Computed values

Crystal, Theory, Remark, "Terrace hopping barrier, upper terrace [eV]", Ed for hopping along the lower side of the step edge [eV], Ea for step descent by hopping (initial state at the upper step edge) [eV], Excess energy of the hop-down transition state over the terrace-hop transition state [eV], Ea for step descent by exchange (initial state at the upper step edge) [eV], "Ehrlich-Schwoebel (ES) barrier, exchange mechanism, as descent saddle minus terrace saddle [eV]"
a single Co adatom at an A step (with a square microfacet) of Ir(111), r2SCAN+rVV10, this method missed its lab check on barriers, 0.186, 0.808, 0.309, 0.100, 0.856, 0.647